kyanite (Al2SiO5) [P-1], In substituting for Si (site 1 of 2), 1 in 4 by r²SCAN -> net spin moment of the cell 1 μB, largest spin moment on one atom 0.409 μB
ZrSn2S6 [P-31m], sheet, 1 layer by r²SCAN+D3(BJ) -> electron effective mass 0.39 m_e
InNbO4 [P2/c], Se substituting for In, 1 in 4 by r²SCAN -> calculated widest gap near the Fermi level 1.792 eV, calculated gap between filled and empty levels 1.008 eV
SrLaFeSnO6 [Pc], Al substituting for Sn, 1 in 4 by r²SCAN+rVV10 (remark: not the ground state) -> net spin moment of the cell 19 μB, largest spin moment on one atom 3.936 μB
juangodoyite Na2CuC2O6, Mn incorporated on the Na sublattice (Mn_Na), 1/8 substitution by HSE -> calculated widest gap near the Fermi level 2.147 eV, calculated gap between filled and empty levels 0.087 eV, net spin moment of the cell 8 μB, largest spin moment on one atom 4.443 μB
monoclinic InVO4 [C2/m], Cu substituting for In (site 1 of 2), 1 in 4 by HSE -> substitution energy 4.5 eV
cubic SrSnO3 by HSE -> bulk modulus 166 GPa
IrSbTe [P2_13], (001) surface plane, 9.6 Å thick layer by LDA -> ionization potential 4.9 eV
Li2CuPS4 [Aem2] by r²SCAN (remark: doubtful) -> electron effective mass 1.24 m_e
Li3TaNb2Co3Al3 [Imm2] by GGA-PBEsol -> calculated band gap 0.6 eV
Mn3CoAl4 [P4/mmm] by PBEsol+DMFT -> largest lasting moment of a d shell in the paramagnet 2.595 μB, largest instantaneous moment of a d shell 2.992 μB
Y5TeSe5 [C2/m], (010) surface plane, 8.6 Å thick layer by HSE -> calculated band gap 0.0 eV
KSnH [P21/m], (010) surface, 11.4 Å film by r²SCAN -> distance between the film's outermost nuclei 9.332 Å, shortest distance between two atoms 1.803 Å
YSc2Al [P4/mmm] by HISS -> density of states within about 0.4 eV of the Fermi level 0.981 states/eV per atom
Y3PtZn3Si2, (10-10)-oriented film, thickness t ≈ 12 Å (ordered-cell indices), Lu substitution at the outermost Y sites by HSE12 -> calculated band gap 0.0 eV
TaW3SSe7 [Cm], neutral Se vacancy (V_Se) (site 6 of 7), 24-atom supercell by r²SCAN+rVV10 (remark: doubtful: the cells may differ in a second way, such as a distortion that only some of them made, so their differences needn't come from the stated change) -> largest shift of a host atom 0.083 Å
In4GaAl2As7 [R3m], neutral In interstitial, 42-atom cell, from the pure elements by HSE (remark: doubtful: it includes the strain energy of another functional's geometry) -> formation energy 2.9 eV
Sc2NiIn2Sn4 [Cmmm], (100) surface plane, 4.2 Å thick layer by HISS (remark: doubtful: it includes the strain energy of another functional's geometry) -> surface energy 0.9 J/m2
Ta2WVS8 [Pmm2], Te incorporated on the S sublattice (Te_S) (next to 1 Ta and 2 V), 1/16 substitution by vdW-DF-cx -> density of states within about 0.4 eV of the Fermi level 0.497 states/eV per atom, spin polarisation near the Fermi level -5.71 %, net spin moment of the cell 2.401 μB, largest spin moment on one atom 0.788 μB
Cu5Zn2Al, (100)-oriented film, approximately 7 Å in thickness, {110}-oriented in the parent tetragonal frame, indium in place of the outermost aluminum by HISS (remark: doubtful) -> density of states within about 0.2 eV of the Fermi level 0.280 states/eV per atom
In2AlNP2 [Imm2], (010) surface plane, 7.9 Å thick layer by HSE -> calculated band gap 0.9 eV
Zr4ZnO2 [P2_1/m] by HSEsol -> density of states within about 0.4 eV of the Fermi level 0.380 states/eV per atom
Y6Al2C [Fm-3m], (111) surface plane, 16.6 Å thick layer by HISS -> density of states within about 0.2 eV of the Fermi level 0.549 states/eV per atom
V2O5 [Cc], neutral O vacancy (Vac_O) (site 4 of 5), 28-atom supercell by HSE -> calculated widest gap near the Fermi level 1.572 eV, calculated gap between filled and empty levels 0.981 eV, net spin moment of the cell 2 μB, largest spin moment on one atom 0.944 μB [lab value: undoped V2O5 (Pmmn): band gap = 2.2 eV]
ThCr2Si2-type BaRu2As2 [I4/mmm] by MACE-MPA-0 (machine-learned potential) -> formation energy -0.7 eV/atom
Y2Co2Ga [C2/c] by r²SCAN+rVV10 -> density of states within about 0.4 eV of the Fermi level 0.749 states/eV per atom, spin polarisation near the Fermi level -20.70 %, largest spin moment on one atom 0.809 μB
UTcC2 [Pnma], (001) surface plane, 16.4 Å thick layer by r²SCAN+SOC -> density of states within about 0.2 eV of the Fermi level 1.300 states/eV per atom
CoVO4 [C2/m], (100) surface plane, 16.6 Å thick layer by LDA (remark: doubtful: it includes the strain energy of another functional's geometry) -> surface energy 1.3 J/m2
CaCuAs [P-62m], (10-10) surface plane, 11.7 Å thick layer by GGA-PBEsol -> surface energy 1.0 J/m2
Zn4SnSi3P8 [C2] by HSE -> density 3.709 g/cm³, mean distance to the nearest neighbour 2.294 Å, lattice constant a 7.723 Å, lattice constant b 10.68 Å, lattice constant c 7.729 Å, β of the conventional cell 90.00 °
K2YBiS4 [P2/m], neutral native Y interstitial (Y_i), 32 atoms per supercell, pure elements as reference by LDA (remark: doubtful: it includes the strain energy of another functional's geometry) -> formation energy -0.9 eV
MgCd4Se5 [I-4], Br incorporated on the Se sublattice (Br_Se) (next to 4 Cd), 1/15 substitution by HSE -> calculated widest gap near the Fermi level 1.772 eV, calculated gap between filled and empty levels 0.000 eV